First-principles data

crystal  space group  functional  CBM effective mass [m0]
Ga$_{10}$Si$_2$O$_{19}$  No. 36  r²SCAN  0.35